At the r2SCAN+rVV10 level, a 7-layer stack of BN in Ab Bc Ca Ab Bc Ca Ab stacking (sites lettered from the bottom, anions in capitals) (remark: not checked against measurements) shows a contribution of layer 4 from the bottom to the conduction band minimum of 10 %, a contribution of layer 5 from the bottom to the conduction band minimum of 24 %, a contribution of layer 6 from the bottom to the conduction band minimum of 37 % and a contribution of layer 7 from the bottom to the conduction band minimum of 26 %.
According to rev-vdW-DF2 with spin-orbit coupling, a 7-layer stack of H-MoTe2 in AbA BcB CaC AbA BcB CaC AbA stacking (sites lettered from the bottom, anions in capitals) (remark: not checked against measurements) has a contribution of layer 4 from the bottom to the conduction band minimum of 7 %, a contribution of layer 5 from the bottom to the conduction band minimum of 2 %, a contribution of layer 6 from the bottom to the conduction band minimum of 0.00 % and a contribution of layer 7 from the bottom to the conduction band minimum of 0.00 %.